Computed values

[LAK ΔSCF on r2SCAN geometries] low-density amorphous InGaZnO4 (4.75 g/cm³), metal atom (of those within 4 Å) whose 1s level changes most at an O vacancy (charge +2) (remark: not checked against measurements; a learned potential made the glass; some sites include a lasting rearrangement of the glass): 1-standard-deviation spread of the Zn 2p XPS chemical shift over the 14 sites at which that atom is zinc = 0.49 eV